Compound	Symmetry	System	Method	Remark	Result	measured
SrCoTeO₆	C2	-	r²SCAN+U	-	energy above hull (E_hull) 2 meV atom⁻¹; calculated density 5.15 g/cm^3; ΔEf with SOC -1.704 eV per atom	-
SbSeI	Pnma	-	r²SCAN+rVV10 and r²SCAN	-	wavenumber of the most intense infrared band 40 cm⁻¹; highest infrared intensity among the vibrational modes 438 km/mol; total infrared absorption intensity 832 km/mol; frequency of the highest polar LO mode 223 cm⁻¹	-
Cs2Ni3S4	P63/mmc	holes	r²SCAN+SOC	The undoped crystal's own electrons and holes change the coefficient by 10 μV/K or more up to 10¹⁹ per cm³ at 900 K, and the second set's often at heavier doping and lower temperature too. Those values, of which some even have their sign reversed, hang on the gap, and on giving electrons and holes the same relaxation time. r2SCAN usually makes a gap too narrow. HSE06 gives these bands a gap of 2.37 eV	thermopower S with 1e+18 carriers/cm³ at 600 K 748 uV/K; thermopower S with 1e+19 carriers/cm³ at 600 K 553 uV/K; thermopower S with 1e+20 carriers/cm³ at 600 K 355 uV/K; thermopower S with 1e+21 carriers/cm³ at 600 K 158 uV/K	-
luzonite-type Ga₀.₇₅Al₀.₂₅As	-	-	r2SCAN meta-GGA	signs depend on the cell's orientation	optical-phonon contribution to the Pockels tensor element r41 0.83 pm/V	-
Ca₅MgS₆	C2/m	-	r2SCAN meta-GGA	-	square root of the per-axis mean-square displacement (MSD) of Ca at 0 K 0.050 Å; square root of the per-axis mean-square displacement (MSD) of Mg at 0 K 0.066 Å; square root of the per-axis mean-square displacement (MSD) of S at 0 K 0.052 Å	-
brownmillerite Ca₂Al₂O₅	-	-	r2SCAN meta-GGA	-	mean vibrational wavenumber of the Ca sublattice 238 cm⁻¹; mean vibrational wavenumber of the Al sublattice 440 cm⁻¹; mean vibrational wavenumber of the O sublattice 455 cm⁻¹	-
Na3Mn(CO3)(PO4)	P21/m	-	r²SCAN+U and HSE06	-	ε∞ 2.43; ε0 − ε∞ 4.54; RI 1.56; birefringence 0.057; reflectance in the transparent region below the gap 0.048; electronic part of the polarisability (αel) 11.9 Å³ per formula unit	refractive index 1.563 (sidorenkite, at 589 nm)
Sc₂Te₃	P2₁/m	-	r²SCAN and r²SCAN+rVV10	-	frequency of the highest polar LO mode 273 cm⁻¹	-
Ag₃NiF₇	C2/m	-	HSE06 hybrid DFT	-	ε∞ 8.93; RI 2.99; birefringence 2.682; reflectance in the transparent region below the gap 0.248; electronic part of the polarisability (αel) 25.5 Å³ per formula unit	-
ZnZrO₃	R3̄c	electron transport	r²SCAN+SOC	-	thermopower S with 1e+18 carriers/cm³ at 900 K -568 uV/K; thermopower S with 1e+19 carriers/cm³ at 900 K -372 uV/K; thermopower S with 1e+20 carriers/cm³ at 900 K -195 uV/K; thermopower S with 1e+21 carriers/cm³ at 900 K -126 uV/K	-
CaNbO₄	P1̄	-	r2SCAN meta-GGA	-	Fröhlich coupling constant α for electrons 4.03; polaron binding energy E_pol (electron) 306 meV; electron polaron effective mass 7.2 m0; mean polar LO phonon energy 72 meV	-
Ba₃SiS₅	Pnma	-	r²SCAN+rVV10	-	calculated Eg (direct) 3.21 eV	-
Sr₂Pt₂Cu	Immm	-	r2SCAN meta-GGA	-	Drude plasma energy 4.2 eV; root-mean-square Fermi velocity 0.70 ×10⁶ m/s; electronic density of states N(EF) for both spin directions 0.31 per eV per atom; electron–phonon mass-enhancement parameter λ 0.20; electron–phonon transport coupling constant λtr 0.19; phonon energy at which the cumulative transport electron-phonon coupling reaches half its total 9.8 meV	-
AgScSeS	R3m	holes	r²SCAN+SOC	-	highest power factor normalised by the relaxation time at 300 K 6.7 ×10¹⁰ W/(m K² s); highest power factor normalised by the relaxation time at 600 K 22 ×10¹⁰ W/(m K² s); highest power factor normalised by the relaxation time at 900 K 40 ×10¹⁰ W/(m K² s)	-
LaP₂	Cc	holes	HSE06+SOC	-	highest power factor normalised by the relaxation time at 300 K 2.9 ×10¹⁰ W/(m K² s); highest power factor normalised by the relaxation time at 600 K 5.7 ×10¹⁰ W/(m K² s); highest power factor normalised by the relaxation time at 900 K 7.4 ×10¹⁰ W/(m K² s)	-
AgCrSnSe₄	Imma	at a temperature of 300 K	r2SCAN meta-GGA	-	wavenumber below which vibrational modes carry 50% of the heat current 30 cm⁻¹; wavenumber below which vibrational modes carry 90% of the heat current 88 cm⁻¹	-